Calculated properties

CeCo(PO4)2 (C2/m); r²SCAN+U; nearest-neighbour bond length d(P–O): 1.53 Å; nearest-neighbour bond length d(Co–O): 2.05 Å; nearest-neighbour bond length d(Ce–O): 2.39 Å